First-principles data

crystal & case & theory & remark & result \\
\hline
Ni(CH₃CH(CH₃)NCHCNCH(CH₃)CH₃)* → Ni* + CH₃CH(CH₃)NCHCNCH(CH₃)CH₃* on the Si-terminated NiSi₂(111) surface & - & optB88-vdW//rev-vdW-DF2 & this method puts whole depositions too far uphill & energy of reaction with all species adsorbed separately -0.21 eV \\
dissociation of adsorbed CH₃CH₂CH₂CH₃ into adsorbed CH₃CH₂CH₂CH₂ and H on Pt(111) & - & rev-vdW-DF2 & not checked against measurements & energy of reaction with all species adsorbed separately -0.10 eV \\
ligand loss from Ti(N(CH₃)₂)4* to give Ti(N(CH₃)₂)3* and N(CH₃)₂* on aluminum-terminated Al₃Ti(110) & - & RPBE//rev-vdW-DF2 & this method puts whole depositions too far uphill & energy of reaction with all species adsorbed separately -1.47 eV \\
elementary step SiHOC(CF₃)(CHC(CF₃)(O))* → SiOC(CF₃)(CHC(CF₃)(O))* + H* over the Ru(0001) slab & - & rev-vdW-DF2 & not checked against measurements & energy of reaction with all species adsorbed separately -0.33 eV \\
Co(PF₂)(PF₃)₂(a) → Co(PF₃)₂(a) + PF₂(a), CoAl(110), Al/Co termination & - & r2SCAN+rVV10//rev-vdW-DF2 & this method puts whole depositions too far uphill; the program warned about an electronic state; the slab's lower magnetic state isn't used & energy of reaction with all species adsorbed separately 0.06 eV \\
dissociation of adsorbed CH₃CH(CH₃)NC(CH₃)NC(CH₂)CH₂ into adsorbed CH₃CH(CH₂)NC(CH₃)NC(CH₂)CH₂ and H on Cu(111) & - & optB88-vdW//rev-vdW-DF2 & not checked against measurements & energy of reaction with all species adsorbed separately 0.79 eV \\
reaction Ti(HI)N* → TiN* + HI* on N/Ti-terminated TiN(100) & - & r2SCAN+rVV10//rev-vdW-DF2 & this method puts whole depositions too far uphill & energy of reaction with all species adsorbed separately 0.45 eV \\
the reaction Ir(acac)* → Ir* + acac* on Ir(211) & acac: acetylacetonate & RPBE//rev-vdW-DF2 & this method puts whole depositions too far uphill & energy of reaction with all species adsorbed separately -0.21 eV \\
the reaction Ti(CH3CH(CH2)CH3)F3* + H* → TiF3* + CH3CH(CH3)CH3* on Al-terminated γ-TiAl(110) & - & RPBE//rev-vdW-DF2 & this method puts whole depositions too far uphill; may include the slab's own magnetism & energy of reaction with all species adsorbed separately -0.01 eV \\
amorphous Si₃N₄, surface groups: 4.3 NH₂/nm² + 4.3 NH/nm² & reaction [C2H3O2]* + RuCpEt(CO)2 → [C2H3O2]Ru(C5H5)Et(CO)* + CO (RuCpEt(CO)2 = dicarbonyl(cyclopentadienyl)(ethyl)ruthenium) at a full inhibitor layer of acetic acid (bound by AcOH + NH2* → C2H3O2* + NH3; 4.3 per nm²), 1.16 nm² cell & r2SCAN+rVV10 & not checked against measurements; its edge-sharing tetrahedra may be unusually reactive; one patch of a glass that a learned potential made; the slab has a lower form & reaction energy to the adsorbed products, relative to the separated reactants 1.13 eV \\
Mo(C₆H₆)₂(ads) → Mo(C₆H₆)(ads) + C₆H₆(ads) on Mo(321) & - & rev-vdW-DF2 & this method puts whole depositions too far uphill & energy of reaction with all species adsorbed separately -1.21 eV \\
bare Co(0001) surface & reaction Hf(NMe2)4 → Hf(NMe2)3* + NMe2* (Hf(NMe2)4 = tetrakis(dimethylamido)hafnium) at a full inhibitor layer of acetic acid (bound by AcOH → C2H3O2* + ½ H2; 6.8 per nm²), less one molecule per cell,, 1.47 nm² cell & rev-vdW-DF2//r2SCAN+rVV10 & not checked against measurements & reaction energy to the adsorbed products, relative to the separated reactants -0.65 eV \\